We ran HSE06 on stannite CuZn2GaSe4 [I-42m] and found that its theoretical electronic band gap is 1.80 eV.